First-principles data

Cr2SiO4 (space group No. 70) was studied in r²SCAN+U, where its incompressibility equals 117 GPa. In the lab, it shows a bulk modulus of 94.7 GPa (thenardite structure, high-pressure structure refinement). Within DFT-r2SCAN, La2Co2O3Te2 (space group I4/mmm) is found to have an incompressibility of 79 GPa. SnHgAg2Te2S2 (space group No. 5) was studied in r²SCAN+rVV10, where its incompressibility equals 43 GPa. Within DFT-r2SCAN, SrPo (space group Fm-3m) is found to have an incompressibility of 31 GPa.